Simulation summary

Q: What does r2SCAN give for KBiGeS₄ [P2₁/c, no. 14]?
A: The electronic contribution to the dielectric constant from r2SCAN is 5.84.

Task: estimate the r2SCAN result for YB₃C₃ [R3̄c, no. 167].
Answer: rigidity modulus 103 GPa and Young's modulus E 256 GPa

Task: estimate the r2SCAN+U result for Cr₂F₇ [C2/c, no. 15].
Answer: energy separation between spin-up and spin-down conduction band minima 0.00 eV

Task: estimate the r2SCAN+rVV10 result for Sc₃C₂Cl [P6₃/mmc, no. 194].
Answer: calculated band gap 0.76 eV

Task: estimate the HSE06 result for Ba₂ZnN₂ [I4/mmm, no. 139].
Answer: calculated band gap 1.34 eV

Q: What does PBE give for Sm₃O₄I [Cmcm, no. 63]?
A: The crystal density is 6.79 g/cm³ and the signed distance to the hull of all other phases (positive above) is 3 meV/atom.

Q: What does PBE give for the (010) facet of BaGe [Cmcm, no. 63]?
A: The surface energy per unit area is 0.24 J m-2.

Task: estimate the PBEsol+DMFT at 600 K result for HgNi₃SbO₈ [R3̄m, no. 166] (double counting: following, kelvin: 600).
Answer: magnetic-ion contribution to the states at the poorer edge of that gap 0.0 %

Q: What does r2SCAN+rVV10 give for SrCeF₆ [Amm2, no. 38]?
A: The E_f is -4.10 eV per atom.

Measurements on Zr2Al (phase not stated) find a density of 5.654 g/cm³ (X-ray density).
Task: estimate the r2SCAN result for Zr₂Al [I4₁/amd, no. 141].
Answer: crystal density 5.67 g/cm³, signed distance to the hull of all other phases (positive above) 64 meV/atom, cohesive energy per atom 5.33 eV per atom and N(EF) 0.99 per eV per atom

Q: What does r2SCAN give for TaIrSi [P-62m]?
A: The crystal density is 15.07 g/cm³, the signed distance to the hull of all other phases (positive above) is 114 meV/atom, the cohesive energy per atom is 7.35 eV per atom and the N(EF) is 0.69 per eV per atom.

Task: estimate the HSE06 result for CaMgB₄O₈ [C2, no. 5].
Answer: calculated band gap 6.97 eV